compound	space group	system	method	remark	result
tetragonal ordered Ge0.25Si0.75	P-4m2	Sr_Ge, chemically ordered alloy, elemental reservoirs (Δμ_i = 0 for all species)	HSE	not checked against measurements	defect formation energy with E_F halfway between the VBM and CBM 3.43 eV; defect charge state q (E_F at midgap) 0.00 e; defect formation energy of the +1 charge state for E_F at the valence band edge 3.20 eV; defect formation energy of the 0 charge state for E_F at the valence band edge 3.43 eV; defect formation energy of the -1 charge state for E_F at the valence band edge 3.93 eV; defect formation energy of the -2 charge state for E_F at the valence band edge 4.75 eV
polar orthorhombic (Pca21) Hf0.5Zr0.5O2	-	biaxially strained (+3%) (111) film, single Hf16Zr16O64 SQS, coherent polarization reversal, O-crossing path through Pbcm (cation planes traversed)	GGA-PBEsol	the same calculation in r2SCAN+rVV10 missed its lab check; real films switch at far lower fields	forward-switching intrinsic E_c, from the steepest gradient of the energy–polarization path 16.6 MV/cm; intrinsic coercive field from the maximum slope of the switching path, backward 16.6 MV/cm
an isolated pair of neutral Br and Mo atoms	-	lowest electronic state found, the interaction energy over the bare nuclei's repulsion	scalar-relativistic r2SCAN	not checked against measurements	Coulomb screening factor for atoms 2.2 Å apart -0.000304
gaseous P(OH)2	-	name: dihydroxophosphorus	B2GP-PLYP-D3(BJ)//ωB97X-D3(BJ)	not checked against measurements	vertical ionization energy 7.59 eV; adiabatic IP 7.12 eV
the gas-phase dissociation Ir(CO)(PMe3) → Ir(PMe3) + CO	-	-	ωB97M-V//ωB97X-D3(BJ)	not checked against measurements	BDE at 0 K 2.25 eV
reaction AlH3(N(CH3)3)* → AlH2(N(CH3)3)* + H* on Mo(110) precovered with 5.3 Br per nm²	-	slab cell with a surface area of 1.12 nm²	rev-vdW-DF2	this method missed its lab check on clean surfaces' barriers; the layer rearranges into a higher form than its reference, and a lower one may exist	transition-state level on the energy profile, with the gas-phase reactant as zero -2.67 eV; E_TS(covered) − E_TS(clean), both relative to the gas phase 0.79 eV
one H sitting in an O vacancy of amorphous In-Ga oxide having In:Ga = 3:1	-	charge state +1, H–In bond lengths 1.96, 2.05 and 2.25 Å, nearest H–O distance 2.69 Å	r²SCAN	a learned potential made the glass; this method's wavenumbers just missed their lab check	frequency of the highest harmonic H mode 1123 cm-1; Q_B(H) -0.48 e
Ga2O3 with an amorphous structure	-	O atom (bonded to 3 Ga; 3.18 Å from the defect) at interstitial H (charge -1; as H on metal; nearest metals Ga at 1.5 Å, Ga at 3.0 Å, Ga at 3.1 Å, Ga at 3.1 Å and Ga at 3.2 Å)	LAK on r2SCAN geometries	such values missed their lab check; a learned potential made the glass; usually not the lowest form at this charge	electric quadrupole coupling constant C_Q of the O-17 nucleus 4.36 MHz
reaction 2 Ru(dmbd)(CO)3(g) + 9 SiH2Cl2(g) → Ru2Si3(s) + 6 SiHCl3(g) + 4 CH3CCH(g) + 6 CO(g) + 8 H2(g)	-	dmbd: 2,3-dimethylbutadiene	CCSD(T) with measured sublimation enthalpies and rev-vdW-DF2's formation energy of the solid	-	reaction enthalpy at 298 K 6.44 eV
unpassivated, adsorbate-free Ge(001) surface, 2×1	-	reaction Sb2(g) → Sb2* (adsorption of a growth species), in-plane supercell area 2.56 nm²	r2SCAN+rVV10	not checked against measurements	E_ad (< 0 for a bound adsorbate) -3.69 eV
clean W(110) surface	-	reaction [CH3O3S]* + HfCl4 → Cl* + [CH3O3S]HfCl3* at a full inhibitor layer of methanesulfonic acid (bound by MeSO3H → CH3SO3* + ½ H2; 6.1 per nm²), 1.48 nm² surface unit cell, gas-phase pressure of 10 Pa	transition-state theory on optB88-vdW//r2SCAN+rVV10	not checked against measurements; a product has no bond to the surface, and might desorb; with estimated vibrations	lg(r_net / s⁻¹) per site, competing pathways excluded, T = 150 °C -21.0; lg(r_net / s⁻¹) per site, competing pathways excluded, T = 250 °C -17.2; lg(r_net / s⁻¹) per site, competing pathways excluded, T = 350 °C -14.6
polar Pca2₁ phase of HfO2 with 6.25 cat.% Sc and compensating vacancies on 1.56% of O sites	-	zero external stress, one Hf30Sc2O63 SQS supercell, one domain, index 1 for the long axis and 3 for the polar axis, pointing along P relative to fluorite	GGA-PBEsol	not checked against measurements	C44 85 GPa; C55 85 GPa; C66 121 GPa